Calculated properties

Sc2AgCu2 (space group I4/mmm) by PET-MAD-S 1.6 (machine-learned potential) => shear modulus (Hill average) 34.71 GPa, Young's modulus (Hill average) 92.03 GPa, elastic constant C11 113.1 GPa, elastic constant C12 76.17 GPa, elastic constant C13 75.90 GPa, elastic constant C33 109.3 GPa
Ru2CoNiAl4 (space group P4mm) by PET-OMat-S (machine-learned potential) => volume 12.8 Å³/atom
ScCo2Ga2 (space group I4/mmm), on the lattice of YCo2Ga2 by optB86b-vdW => density of states within about 0.2 eV of the Fermi level 0.633 states/eV per atom
MgPb2Sn3Te5Se (space group Cm) by DFT-HSE06 => theoretical band gap 0.99 eV